Simulation summary

With r²SCAN+rVV10, we obtain for CsNb$_8$Si$_2$Te$_8$ (P4/m) a volumetric mass density of 6.29 g/cm³, an E$_{hull}$ (compound itself excluded from the hull) of -54 meV/atom, an E$_{coh}$ per atom of 5.25 eV/atom and a total density of states (TDOS) at E$_F$ of 0.15 per eV per atom.
Calculations on a neutral V$_{Se}$ center in Ba$_3$Ge$_2$Si$_2$Se (Pnma) with r²SCAN yield a change in total cell magnetization due to one vacancy of 0.00 Bohr magnetons.